Calculated properties

formula	case	functional	remark	shortest Al-Rh distance from the solute [Å]	Bader charge of the aluminum solute [e]	Voronoi volume of the Al solute [Å3]
Al at the coincidence interface of Rh(111) with two sheets of graphene	most stable site, one solute atom per 0.81 nm², matched at 13:16 surface cells, rotated by 13.9°, graphene strained by -1.6% and -1.6%	r2SCAN+rVV10	an idealized interface, with no sites tried inside the graphene	2.60	2.20	13.2